{"compound": "Ca4Ni3C5", "space_group": "C2/m", "method": "DFT-r2SCAN", "mean Bader basin volume (Ca) [Å³]": 13.7, "mean Bader basin volume (Ni) [Å³]": 18.8, "mean Bader basin volume (C) [Å³]": 14.9}
{"compound": "Li7 O6 Sb1", "space_group": "R3", "method": "DFT-r2SCAN", "mean Bader basin volume (Li) [Å³]": 2.9, "mean Bader basin volume (Sb) [Å³]": 9.0, "mean Bader basin volume (O) [Å³]": 16.4}